Calculated properties

With r2SCAN+rVV10, we obtain for ordered HgSe0.25S0.75 in P-43m, No. 215 an E_f of -0.2 eV atom⁻¹. With HSE, we obtain for tavorite V(PO4)F a computed lowest direct bandgap of 2.87 eV. Calculations on rhombohedral BiAlO3 with HSE yield an E_f of -2.1 eV atom⁻¹. With r2SCAN, for the best-conducting or the mean polarisation, we obtain for Zr3Fe4Si4 in Immm, No. 71 (remark: above a zero of ε1 at 0.33 eV that is too damped to count) a lowest plasmon excitation energy (polarization-averaged or polarized along the best-conducting direction) of 18.75 eV. With r2SCAN, with a whole hole, we obtain for Sc2SBr2 in R-3m, No. 166 a S K-edge XANES first-peak cross section (full core hole) of 0.125 Mb, a S K-edge first-peak energy with a full core hole of 2472.85 eV, a S K-edge energy at the first inflection point (full core hole) of 2472.2 eV and a position of the most intense feature in the sulfur K-edge spectrum calculated with a full 1s hole of 2478.9 eV. Calculations on Ag2WS4 in I-42m, No. 121 with r2SCAN+rVV10 yield a density of 5.23 g/cm³, a formation energy with respect to competing phases of 105 meV atom⁻¹ and an atomisation energy per atom of 4.19 eV atom⁻¹. Calculations on CaSc2O4 in Cmce, No. 64 with r2SCAN, without spin-orbit coupling, over all directions yield a conduction-band effective mass of 0.67 m0. With Boltzmann equation in r2SCAN, we obtain for Zn2SiTe4 in I-42m, No. 121 a Wigner coherence term as a fraction of the total lattice thermal conductivity at 300 K (r2SCAN, Boltzmann transport) of 1.09 %, a ratio of largest to smallest principal lattice thermal conductivity at 300 K from the phonon Boltzmann equation at the r²SCAN level of 1.48, a smallest eigenvalue of the κL tensor at 300 K (r2SCAN-BTE) of 4.67 W/(m K), a ⟨Γ/ω⟩ (phonon BTE, r2SCAN, 300 K) of 0.97 % and a κl,avg at T = 300 K (r²SCAN) of 5.42 W/(m K). Calculations on NaAlS2 in I-42d with r²SCAN yield a density of 2.10 g/cm³, a formation energy with respect to competing phases of -56 meV atom⁻¹ and an atomisation energy per atom of 4.07 eV atom⁻¹. With r²SCAN, we obtain for SrNi2Ge2 in I4/mmm, No. 139 (ISPIN = 1) a G of 39.3 GPa and an E of 99.8 GPa. Calculations on chalcopyrite CuAlTe2 with r2SCAN with the gap of HSE06, with independent particles yield an imaginary refractive index k of the film at 193 nm of 2.60 and a refractive index n of the film at 193 nm of 2.12. With r²SCAN, we obtain for MnCo5Al4 in R-3m a G of 115 GPa and an E of 288 GPa. Calculations on PmMg in Pm-3m, No. 221 with r²SCAN yield an E_f of -0.1 eV atom⁻¹. Calculations on Ga3SiCN3 in Pmn2_1, No. 31 with r²SCAN (remark: without LO-TO splitting) yield an ω_max(Γ) of 848 cm⁻¹. With r²SCAN, we obtain for Ho2Fe17C3 in R-3m, No. 166 a B0 of 155 GPa. With r²SCAN, we obtain for CaZn2O3 in Cmc2_1, No. 36 a mean linear thermal expansion coefficient at 300 K within the full quasi-harmonic approximation (r2SCAN) of 4.9 ppm/°C, a percentage of the positive CTE contribution offset by negative-Grüneisen modes at 300 K (r2SCAN) of 21 %, a lowest linear thermal expansion coefficient in any direction at 300 K (r2SCAN) of -2.1 ppm/°C, a largest principal thermal expansion coefficient at 300 K calculated with r2SCAN of 15.4 ppm/°C and a thermal expansion coefficient along the axis of lowest expansion at 300 K calculated with r2SCAN of -2.1 ppm/°C. With r²SCAN, we obtain for Sr2Zn5Si3 in P4mm a G of 50 GPa and an E of 121 GPa. Calculations on CaAg10Al2 in Immm, No. 71 with r²SCAN yield a volume per atom of 18 Å^3/atom. With HSE, we obtain for Ba3(CO3)Cl4 in Pnma, No. 62 a computed band gap of 6.5 eV. Calculations on CuSi2P3 in Cc, No. 9 with a thermal average over PBEsol's bands (fitted to HSE06's) yield an electron conductivity effective mass of 0.37 m0. Calculations on Sc2InS in P6_3/mmc, No. 194 with r²SCAN yield an E_f of -1.3 eV atom⁻¹. Calculations on InGeSe in R-3m with Boltzmann equation in r2SCAN+rVV10 yield a Wigner coherence term as a fraction of the total lattice thermal conductivity at 300 K (r2SCAN, Boltzmann transport) of 0.36 %, a ratio of largest to smallest principal lattice thermal conductivity at 300 K from the phonon Boltzmann equation at the r²SCAN level of 8.42, a smallest eigenvalue of the κL tensor at 300 K (r2SCAN-BTE) of 1.93 W/(m K), a ⟨Γ/ω⟩ (phonon BTE, r2SCAN, 300 K) of 0.59 % and an orientationally averaged lattice contribution to the thermal conductivity for a crystallite size of 20 nm at 300 K (vdW-corrected r2SCAN) of 2.665 W/(m K). With r²SCAN, we obtain for La2Zn5Sn in Cmcm, No. 63 a magnetic moment per atom of 0.0 Bohr magnetons per atom. Calculations on Al4CO4 in Cmc21 with GW (G0W0 from r2SCAN) yield a computed band gap of 6.2 eV. Calculations on CaMg4Ag2 in P42/mnm with r²SCAN yield an E_f of -0.2 eV atom⁻¹. With HSE, we obtain for Mg2Ge3O8 in C2/m, No. 12 a bulk modulus calculated with the HSE06 hybrid functional of 162 GPa, an elastic shear modulus μ at the HSE06 level of 68 GPa and a HSE06 Young's modulus of 178.6 GPa. With strained cells' stresses (r2SCAN+rVV10), we obtain for NaTlTe in P4/nmm, No. 129 an AMSET input longitudinal modulus of 34 GPa. Calculations on the (332) surface of Nb4CoSi in P4/mcc (no spin) with r²SCAN yield a surface energy of 2.6 J/m². Calculations on GdGaCl in R-3m, No. 166 with r2SCAN+rVV10 yield an E_f of -1.6 eV atom⁻¹. Calculations on the (110) facet of PON in Cc, No. 9 with r2SCAN+rVV10 yield a surface energy of 1.4 J/m². Calculations on Laves phase Mg2Cu3Si with r²SCAN yield an E_f of -0.2 eV atom⁻¹. Calculations on TiW3 in Immm with r²SCAN yield a B0 of 256 GPa.